Compound  Symmetry  System  Method  Result
Al2GaY  P4/mmm, tetragonal  -  HISS+SOC  mean density of states in a window of roughly ±0.4 eV centred on EF 0.282 states/eV per atom
Cu2PtTi  P21/m, monoclinic  -  r2SCAN  formation energy from the elements -0.48 eV/atom
Ta4N5  I4/m, tetragonal  -  rSCAN  mean density of states in a window of roughly ±0.4 eV centred on EF 0.177 states/eV per atom
Ga2AgSe4  P-42m, tetragonal  Cu atom occupying an Ag lattice site, site fraction 1/4  r2SCAN  a 5.319 Å; unit-cell parameter c 6.159 Å; mean dopant-site bond length (CN = 4) 2.417 Å; ΔV_atom/V_atom -2.299 %